We ran one-shot HSE06 on r2SCAN+rVV10 orbitals and geometries on a substrate-free ZrO2 film with a thickness of 3 cation layers, cut parallel to the (001) plane of the polar Pca21 crystal (c-axis polarization, per 27 Å² cell: 1 extra OH⁻ on the positive side, 1 extra H⁺ on the negative side) (remark: not checked against measurements; sensitive to the arrangement of H; the k-mesh can miss a band edge) and found that its electron affinity of the P+ face measured from the bulk E_C is 2.03 eV and its EA (bulk band edge, negative polar face) is 2.27 eV.

When a surface Ti atom (bonded to 5 N, and to C of the adsorbate; 0.1 Å below the adsorbate-free surface's top heavy atom; one of 2 alike) beside intact adsorbed CoCp(CO)2 on clean (100) surface of TiN (adsorption density 0.86 nm⁻²) is calculated with r2SCAN ΔSCF on r2SCAN+rVV10 geometries (remark: its lab check passed, but had no case like this; partly dissociated, with a bond stretched by over 18%; its calibration, in a metal, may not carry over), the binding energy E_b of the titanium 2p3/2 level with respect to the Fermi energy after calibration to one experimental line is 454.85 eV.

We ran r2SCAN+rVV10 on the reaction AlMe3 → AlMe2* + Me* (AlMe3 = trimethylaluminium) at a full inhibitor layer of bis(dimethylamino)dimethylsilane (bound by SiMe2(NMe2)2 → SiC6H17N2* + ½ H2; 1.9 per nm²) on bare Ru(0001) surface (supercell area of 1.57 nm²) (remark: not checked against measurements; the inhibitors move aside, over an unknown barrier) and found that its reaction energy from the separated reactants to the adsorbed products is -1.09 eV.

When the gas-phase dissociative ionization e⁻ + HCNH → HCN⁺ + H + 2 e⁻ (parent molecule: iminomethyl radical) is calculated with PBE0-D3(BJ)//ωB97X-D3(BJ) (remark: not checked against measurements), the thermodynamic threshold energy at 0 K is 14.36 eV.

We ran B3LYP-D4/C-PCM with no outer waters on aqueous [Cr(OH)(H2O)4]⁺ (square pyramidal, quintet) and found that its Cr–O distance to the hydroxido ligand is 1.938 Å, its length of the shortest Cr–OH₂ bond is 2.090 Å and its longest Cr–water bond distance is 2.430 Å.

We ran rev-vdW-DF2//r2SCAN+rVV10 on the reaction [C2H3O2]* + Ru(tmm)(CO)3 → [C2H3O2]Ru(tmm)(CO)2* + CO (Ru(tmm)(CO)3 = tricarbonyl(trimethylenemethane)ruthenium) at a full inhibitor layer of acetic acid (bound by AcOH → C2H3O2* + H*; 3.2 per nm²), less one molecule per cell, on bare C54-TiSi2(001) (1.57 nm² cell) (remark: not checked against measurements; an unconfirmed saddle; its electronic state is in doubt; the slab has a lower form) and found that its energy barrier with respect to the adsorbed state is 1.16 eV.

We ran ωB97M-V//ωB97X-D3(BJ) on the dissociative attachment of a free electron to FeCl2(CO)4 (gas phase, products FeCl(CO)4⁻ and Cl) (remark: not checked against measurements; far from the other functionals; the double hybrid and the other functionals disagree) and found that its thermodynamic threshold energy at 0 K is 0.49 eV.

When tetragonal (P42/nmc) HfO2 with Be on 3.12% of the cation sites and compensating vacancies on 1.56% of the O sites (clamped to the polar phase's (111) plane at +2% biaxial strain, in its own lowest orientation, one quasi-random Hf31BeO63 cell) is calculated with DFT-r2SCAN (remark: not checked against measurements; the tetragonal cell is distorted, and is tetragonal only on average), the mean optical dielectric constant is 4.61.

We ran B2GP-PLYP-D3(BJ)//ωB97X-D3(BJ) on gaseous GaMeCl2 (name: dichloro(methyl)gallium) and found that its vertical ionization potential is 11.04 eV.

When the gas-phase reaction TiCl3(OEt) → TiCl3 + OEt is calculated with a collision-limit estimate on ωB97M(2)//PBE0-D3(BJ) (remark: not checked against measurements), the log10 of the upper limit to the high-pressure-limit rate constant (s⁻¹) at 200 °C is -25.6, the log10 of the upper limit to the high-pressure-limit rate constant (s⁻¹) at 300 °C is -17.7 and the log10 of the upper limit to the high-pressure-limit rate constant (s⁻¹) at 400 °C is -12.2.

We ran HSE06-D3(BJ)//r2SCAN+rVV10 on the reaction Br* + H* → HBr(g) (recombinative desorption) at neighbouring atoms of two dimers in one row (Si-Br and Si-H) on Si(001)-(2×1) with no spectator adsorbates around the reaction site (surface supercell of 2.36 nm²) (remark: r2SCAN+rVV10 missed its lab check on barriers; no saddle was found; the reference surface relaxed to a lower form) and found that its ΔE‡ is 2.78 eV.

We ran optB88-vdW//rev-vdW-DF2 on dissociation of adsorbed CCCC into 2 adsorbed C2 on the Al-terminated Al3Ti(110) surface (remark: not checked against measurements) and found that its ΔE_r (each adsorbed species calculated separately) is 0.28 eV.

When a surface Mo atom (bonded to 10 Mo, and to Cl of the adsorbate; level with the adsorbate-free surface's top heavy atom; one of 8 alike) beside the adsorbed product of the step WCl4* → WCl3* + Cl* (earlier: WCl5 dissociates at its bond to Cl) on pristine Mo(110) (adsorption density 0.89 nm⁻²) is calculated with PBEsol ΔSCF on r2SCAN+rVV10 geometries (remark: its lab check passed, but had no case like this; the product may have lower forms), the binding energy E_b of the molybdenum 3d5/2 level with respect to the Fermi energy after calibration to one experimental line is 227.71 eV and the ΔE_B(Mo 3d5/2) relative to the substrate line is -0.18 eV.

We ran DFT-r2SCAN on Sn on Al's site in Al [Fm-3m] (remark: the same calculation in PBEsol missed its lab check) and found that its trace of the relaxation volume tensor is 11.0 Å3, its formation energy sensitivity to equibiaxial tensile strain in the (111) plane, ∂E_form/∂ε is -75 meV/% and its formation energy change per unit tensile strain under [100] uniaxial stress is -22 meV/%.

We ran HSE06//r2SCAN+rVV10 on the removal of one surface atom as H2O(g) on initially bare HfO2(-111) (monoclinic phase) + 3.1 HBr/nm² adsorbed (cell area 1.31 nm²) (remark: not checked against measurements; a rebuilt layer, which a real surface needn't reach; an upper bound) and found that its removal energy at the easiest site found, with any ligands taken from the surface is 1.11 eV.

When an adlayer of tmeda on Si-terminated NiSi2(111) (1.15 nm² cell, tmeda: tetramethylethylenediamine) is calculated with rev-vdW-DF2 (remark: not checked against measurements; lies above a mixture of thinner and denser layers in rev-vdW-DF2), the E_ads per adsorbate at 1.7 nm⁻² (average, negative = bound) is -1.27 eV.

When magnesium-doped ZnO, hexagonal BN-like polymorph with planarity enforced, 33.3% cation-site doping (ε_xx = ε_yy = 0% referred to the wurtzite phase's (0001) plane, one SQS realization, Zn32Mg16O48) is calculated with r2SCAN+rVV10, the Bader charge of Zn (average) is 1.29 e, the Bader charge of Mg (average) is 1.74 e and the Bader charge of O (average) is -1.44 e.

When the extrinsic-type stacking fault on the (0001) plane of hexagonal Os [P63/mmc] is calculated with PBEsol on r2SCAN geometries (remark: not checked against measurements), the planar fault energy is 1199 mJ/m².

When a Cl atom (in Cl3Si; bonded to Si; one of 3 alike) of the adsorbed product of the step N-H* + SiCl4 → N-SiCl3* + HCl on β-Si3N4(0001) with 6.0 NH2 and 6.0 NH per nm² (coverage 0.67 per nm²) is calculated with r2SCAN ΔSCF on r2SCAN+rVV10 geometries (remark: not checked against measurements; the product may have lower forms), the Cl 2p3/2 core-level shift with respect to Si-bound Cl in gaseous SiCl4 is -2.15 eV, the initial-state contribution to the chlorine 2p3/2 chemical shift from chlorine bonded to silicon in SiCl4 vapour is -1.18 eV and the screening contribution to the Cl 2p3/2 binding energy shift with respect to Cl bound to Si in gaseous SiCl4 is -0.97 eV.

We ran r2SCAN+rVV10 on the reaction Si-O + HF → Si-F + H-O of one molecule with one Si-O bond in a-Si2N2O (minimum over the sampled bonds of this type) (remark: this method missed its lab check on reaction energies; a learned potential made the glass) and found that its reaction energy ΔE referenced to the isolated molecule and the bare glass, negative if favorable is -1.38 eV.

We ran collision theory for hard spheres 5 Å across on the gas-phase insertion ScCl3 + SiH2 → Sc(SiH2Cl)Cl2 (remark: not checked against measurements; no saddle was found, and the real rate may be far lower; may be far slower at low pressure) and found that its common logarithm of an upper bound on the second-order rate coefficient in cm³ molecule⁻¹ s⁻¹ at 100 °C in the infinite-pressure limit is -9.4, its common logarithm of an upper bound on the second-order rate coefficient in cm³ molecule⁻¹ s⁻¹ at 200 °C in the infinite-pressure limit is -9.3, its common logarithm of an upper bound on the second-order rate coefficient in cm³ molecule⁻¹ s⁻¹ at 300 °C in the infinite-pressure limit is -9.3 and its common logarithm of an upper bound on the second-order rate coefficient in cm³ molecule⁻¹ s⁻¹ at 400 °C in the infinite-pressure limit is -9.2.

We ran DFT-r2SCAN on an O atom (bonded to 2 In and 1 Ga; 2.90 Å from the defect) at interstitial H (charge +1; as a hydroxyl; nearest metals Ga at 2.5 Å, In at 2.7 Å, Ga at 2.9 Å, Ga at 3.2 Å and In at 3.2 Å) in amorphous In-Ga oxide (In:Ga = 3:1) (remark: such values missed their lab check; a learned potential made the glass) and found that its ¹⁷O quadrupolar coupling constant C_Q is 4.93 MHz and its quadrupolar asymmetry parameter η_Q is 0.56.

When (111)-oriented bixbyite In2O3 with a bare surface is calculated with PBEsol ΔSCF on r2SCAN+rVV10 geometries (remark: its calibration, in a metal, may not carry over), the binding energy E_b of the 3d5/2 level of interior indium approximately 4 Å deep (with respect to the vacuum level, aligned to one measured peak) is 449.30 eV.

When wurtzite GaN with Ca on 8.33% of the cation sites and Si on 8.33% of the cation sites ((0001) film at -2% biaxial strain, one quasi-random Ga40Ca4Si4N48 cell) is calculated with r2SCAN+rVV10 (remark: not checked against measurements), the unit-cell parameter a is 3.137 Å and the lattice constant c is 5.275 Å.